an O vacancy near the interface of amorphous Al<sub>2</sub>O<sub>3</sub> on cubic bixbyite In<sub>2</sub>O<sub>3</sub>(001) (0.0 Å into the bixbyite In2O3 from interface 1, at a site bonded to 1 Al + 2 In) was studied in r²SCAN (remark: one site in one model; not converged with the cell's size; the same calculation in HSE06 missed its lab check), where its E(+2/0) − E<sub>V</sub> in bixbyite In<sub>2</sub>O<sub>3</sub> equals 1.48 eV.